Calculated properties

- Ru(CO)5* → Ru(CO)4* + CO* on Ru(0001) precovered with 10.1 O atoms/nm², in-plane cell area 1.59 nm²: harmonic transition-state theory on r2SCAN+rVV10//rev-vdW-DF2 (remark: the same calculation in rev-vdW-DF2 missed its lab check on clean surfaces' barriers; may be too fast, as any rise to the separated fragments isn't counted) common logarithm of the reaction probability per surface collision from the gas phase at 300 °C, layer blocking not included 0.0
- BiSbTe3 in P2/m, #10, palladium replacing bismuth (Pd_{Bi}), alloy with ordered site occupancies: r2SCAN+rVV10 (remark: the spin is unsure) number of singly occupied orbitals in the 0 charge state 1, number of singly occupied orbitals in the -1 charge state 0.0, number of singly occupied orbitals in the -3 charge state 0.0, Pd local moment for q = 0 (PAW sphere) 0.27 μB